Computed values

tetragonal MgZn2S2Se [I-4m2] by WC → conduction-band effective mass 0.16 m_0
monoclinic magnesium pyrovanadate (Mg2V2O7) [C2/m] by DFT (PBEsol) (remark: doubtful) → conduction-band effective mass 2.24 m_0